the step N2H4* → NH2NH* + H* on TMM-precovered Ru(10-15) (2.2 TMM/nm²) (1.35 nm² cell, tmm: trimethylenemethane) was studied in harmonic transition-state theory on optB88-vdW//rev-vdW-DF2 (remark: the same calculation in rev-vdW-DF2 missed its lab check on clean surfaces' barriers; the layer rearranges into a lower form than its reference; the layer has a lower arrangement that the search missed; counts from the reactant's rearranged layer; the search may have missed a lower arrangement of the layer), where its log₁₀ of the forward rate constant kf (s⁻¹) at 200 °C equals 8.5, its log₁₀ of the forward rate constant kf (s⁻¹) at 300 °C equals 9.4, its log₁₀ of the forward rate constant kf (s⁻¹) at 400 °C equals 10.0 and its log10 of the reverse reaction rate per site in s⁻¹ at unit coverages and 300 °C equals 4.9.

Within harmonic transition-state theory on optB88-vdW//rev-vdW-DF2, the reaction MoO2Br2* → MoO2Br* + Br* on Mo(321) precovered with 7.2 CO per nm² (1.11 nm² cell) (remark: the same calculation in rev-vdW-DF2 missed its lab check on clean surfaces' barriers; the layer rearranges into a higher form than its reference, and a lower one may exist; it may split as it lands; the saddle has no imaginary mode on a rigid slab; may be too fast, as any rise to the separated fragments isn't counted) is found to have a log₁₀ of the forward rate constant kf (s⁻¹) at 200 °C of 6.6, a log₁₀ of the forward rate constant kf (s⁻¹) at 300 °C of 7.6 and a log₁₀ of the forward rate constant kf (s⁻¹) at 400 °C of 8.4.

Within harmonic transition-state theory on optB88-vdW//rev-vdW-DF2, the reaction Al(C2H5)2(EtCp)* → Al(C2H5)(EtCp)* + C2H5* on Al-terminated Ni2Al3(10-11) (remark: the same calculation in rev-vdW-DF2 missed its lab check on barriers; an adsorbate's ring lies on the surface, and has nearly left its metal) is found to have a log₁₀ of the forward rate constant kf (s⁻¹) at 200 °C of 4.5, a log₁₀ of the forward rate constant kf (s⁻¹) at 300 °C of 5.8, a log₁₀ of the forward rate constant kf (s⁻¹) at 400 °C of 6.7 and a log10 of the reverse reaction rate per site in s⁻¹ at unit coverages and 300 °C of 1.4.

the surface reaction Al(C2H5)2I* → Al(C2H5)I* + C2H5* on θ-phase CuAl2(101) (Al/Cu termination) was studied in harmonic transition-state theory on optB88-vdW//rev-vdW-DF2 (remark: the same calculation in rev-vdW-DF2 missed its lab check on barriers; a bond is so stretched that an adsorbate may be little more than its pieces; the barrier may be far too high, as the path may not begin at the reactant's lowest pose; no saddle was found on the path), where its log₁₀ of the forward rate constant kf (s⁻¹) at 200 °C equals 7.2, its log₁₀ of the forward rate constant kf (s⁻¹) at 300 °C equals 8.2 and its log₁₀ of the forward rate constant kf (s⁻¹) at 400 °C equals 8.9.

Within harmonic transition-state theory on r²SCAN+rVV10//rev-vdW-DF2, the splitting of surface-bound Si3H8 into adsorbed SiH3SiH2SiH2 and one hydrogen adatom on the silicon-terminated (112) face of tetragonal MoSi2 precovered with 6.5 bromine atoms per square nanometer (1.24 nm² surface supercell) (remark: the same calculation in rev-vdW-DF2 missed its lab check on clean surfaces' barriers; the surface itself rearranges; the layer has a lower arrangement that the search missed; the layer rearranges into a higher form than its reference, and a lower one may exist) is found to have a log₁₀ of the forward rate constant kf (s⁻¹) at 200 °C of 0.8, a log₁₀ of the forward rate constant kf (s⁻¹) at 300 °C of 2.7 and a log₁₀ of the forward rate constant kf (s⁻¹) at 400 °C of 4.0.

the reaction SiCl2N(C(CH3)(NCH(CH3)2))(CH(CH3)2)* → iPr-amd* + SiCl2* on Ni/Si-terminated NiSi(010) (axes b < a < c) (iPr-amd: N,N'-diisopropylacetamidinate) was studied in harmonic transition-state theory on rev-vdW-DF2 (remark: this method missed its lab check on barriers; the surface itself rearranges), where its log₁₀ of the forward rate constant kf (s⁻¹) at 200 °C equals 7.3, its log₁₀ of the forward rate constant kf (s⁻¹) at 300 °C equals 8.4, its log₁₀ of the forward rate constant kf (s⁻¹) at 400 °C equals 9.1 and its log10 of the reverse reaction rate per site in s⁻¹ at unit coverages and 300 °C equals 0.5.

CH3CH2OH* → CH2CH2OH* + H* on Rh(111) at a MeCp precoverage of 1.9 nm⁻² (1.57 nm² surface supercell) was studied in harmonic transition-state theory on optB88-vdW//rev-vdW-DF2 (remark: the same calculation in rev-vdW-DF2 missed its lab check on clean surfaces' barriers), where its log₁₀ of the forward rate constant kf (s⁻¹) at 200 °C equals 4.5, its log₁₀ of the forward rate constant kf (s⁻¹) at 300 °C equals 5.8, its log₁₀ of the forward rate constant kf (s⁻¹) at 400 °C equals 6.7 and its log10 of the reverse reaction rate per site in s⁻¹ at unit coverages and 300 °C equals 6.8.

Within harmonic transition-state theory on optB88-vdW//rev-vdW-DF2, the reaction Hf(cyclo[CCHCHCHCH])(CH3)2(Cp)* → Hf(CH3)2(Cp)* + cyclo[CCHCHCHCH]* on Hf/N-terminated HfN(100) (remark: the same calculation in rev-vdW-DF2 missed its lab check on barriers; a much lower path may exist) is found to have a log₁₀ of the forward rate constant kf (s⁻¹) at 200 °C of -12.3, a log₁₀ of the forward rate constant kf (s⁻¹) at 300 °C of -7.9, a log₁₀ of the forward rate constant kf (s⁻¹) at 400 °C of -4.8 and a log10 of the reverse reaction rate per site in s⁻¹ at unit coverages and 300 °C of -6.6.

Ir(acac)(CO)2* → Ir(acac)(CO)* + CO* on Ir(111) with 15.5 Zn per nm² preadsorbed (1.61 nm² cell, acac: acetylacetonate) was studied in harmonic transition-state theory on optB88-vdW//rev-vdW-DF2 (remark: the same calculation in rev-vdW-DF2 missed its lab check on clean surfaces' barriers; may be too fast, as any rise to the separated fragments isn't counted), where its log₁₀ of the forward rate constant kf (s⁻¹) at 200 °C equals 1.1, its log₁₀ of the forward rate constant kf (s⁻¹) at 300 °C equals 3.3, its log₁₀ of the forward rate constant kf (s⁻¹) at 400 °C equals 4.8 and its common logarithm of the reaction probability per molecule striking the surface from the gas at 300 °C equals -5.4.

Within harmonic transition-state theory on optB88-vdW//rev-vdW-DF2, the surface step SiH3CH3(ads) → CH3(ads) + SiH3(ads) on Co/Si-terminated CoSi(100) with a preadsorbed Cl coverage of 8.5 nm⁻² (1.17 nm² surface supercell) (remark: the same calculation in rev-vdW-DF2 missed its lab check on clean surfaces' barriers; the surface itself rearranges; the saddle has no imaginary mode on a rigid slab; the layer rearranges into a higher form than its reference, and a lower one may exist) is found to have a log₁₀ of the forward rate constant kf (s⁻¹) at 200 °C of -25.4, a log₁₀ of the forward rate constant kf (s⁻¹) at 300 °C of -19.4, a log₁₀ of the forward rate constant kf (s⁻¹) at 400 °C of -15.2 and a log10 of the reverse reaction rate per site in s⁻¹ at unit coverages and 300 °C of -1.9.

the reaction Al(CH3)* → Al* + CH3* on Al-terminated Al3Ti(110) precovered with 5.7 Al(CH3) per nm² (1.4 nm² surface supercell) was studied in harmonic transition-state theory on optB88-vdW//rev-vdW-DF2 (remark: the same calculation in rev-vdW-DF2 missed its lab check on clean surfaces' barriers; the layer has a lower arrangement that the search missed; the barrier may be too high, as the path starts above the reactants' lowest state; the saddle has no imaginary mode on a rigid slab; the search may have missed a lower arrangement of the layer), where its log₁₀ of the forward rate constant kf (s⁻¹) at 200 °C equals 5.2, its log₁₀ of the forward rate constant kf (s⁻¹) at 300 °C equals 6.4 and its log₁₀ of the forward rate constant kf (s⁻¹) at 400 °C equals 7.2.

the reaction Pt(CH2CHCH2)2* → Pt(CH2CHCH2)(CH2CHCH)* + H* on Pt(111) was studied in harmonic transition-state theory on r²SCAN+rVV10//rev-vdW-DF2 (remark: the same calculation in rev-vdW-DF2 missed its lab check on barriers), where its log₁₀ of the forward rate constant kf (s⁻¹) at 200 °C equals 6.2, its log₁₀ of the forward rate constant kf (s⁻¹) at 300 °C equals 7.5, its log₁₀ of the forward rate constant kf (s⁻¹) at 400 °C equals 8.4, its log10 of the reverse reaction rate per site in s⁻¹ at unit coverages and 300 °C equals 4.3 and its common logarithm of the reaction probability per molecule striking the surface from the gas at 300 °C equals 0.0.